Task: estimate the r²SCAN result for Nd3Zn4Si4 (space group Immm).
Answer: shear modulus 66 GPa and Young's modulus 159 GPa

Task: estimate the r2SCAN+rVV10 result for In2Zr3Te6 (space group C2/m).
Answer: shear modulus 24 GPa and Young's modulus 59 GPa

Q: What does r²SCAN give for YCu11Al (space group C2/m)?
A: The shear modulus is 50 GPa and the Young's modulus is 134 GPa.

Task: estimate the r2SCAN+rVV10 result for LaSc3Te6 (space group P2_1/c).
Answer: shear modulus 25 GPa and Young's modulus 63 GPa

Task: estimate the LDA result for ZrTi2C2 (space group R-3m).
Answer: shear modulus 70 GPa and Young's modulus 182 GPa

Task: estimate the r2SCAN+rVV10 result for CrAu4 (space group I4/m).
Answer: shear modulus 41 GPa and Young's modulus 114 GPa

Q: What does r2SCAN+U give for CuV(PO4)2 (space group P2_1/m)?
A: The shear modulus is 44 GPa and the Young's modulus is 104 GPa.

Q: What does r²SCAN give for Ba3Hf2O7 (space group I4/mmm)?
A: The shear modulus is 75 GPa and the Young's modulus is 189 GPa.

Task: estimate the r²SCAN result for L21 Ni2VGa.
Answer: shear modulus 49 GPa and Young's modulus 136 GPa

Task: estimate the r2SCAN+rVV10 result for Ca2TiO4 (space group I4/mmm).
Answer: shear modulus 93 GPa and Young's modulus 234 GPa

Q: What does r2SCAN+rVV10 give for ZrMoAl6 (space group P4/mmm)?
A: The shear modulus is 100 GPa and the Young's modulus is 239 GPa.

Q: What does r2SCAN+rVV10 give for ordered Mg0.75Hg0.25Se (space group P-43m)?
A: The shear modulus is 16 GPa and the Young's modulus is 43 GPa.